We ran r2SCAN+rVV10 on an N atom (bonded to C and N, and to Ru of the surface) of intact adsorbed 1,2,4-triazole on Ru(0001) slab with H adatoms in threefold fcc sites at full monolayer coverage (0.99 nm⁻² coverage) and found that its N-C bond distance is 1.33 angstrom, its N–N bond length is 1.35 angstrom, its N–Ru bond length to the surface is 2.36 angstrom and its height along the surface normal, measured from the adsorbate-free slab's topmost heavy atom is 2.5 angstrom.
We ran r2SCAN on HSE06 geometries on the complex formed by B at a substitutional site and a C interstitial defect in diamond cubic silicon [Fd-3m, no. 227] (charge 0, spin 1/2, about C2v symmetry, nucleus: Si with 4 Si at 2.34 to 2.36 Å, 4.55 Å from the atom with the most spin, mean of 4 alike) (remark: the isotropic part lacks core polarization) and found that its ²⁹Si isotropic hf coupling (Axx + Ayy + Azz)/3 is -2.88 MHz and its b(²⁹Si) (A∥ = a + 2b) is -1.05 MHz.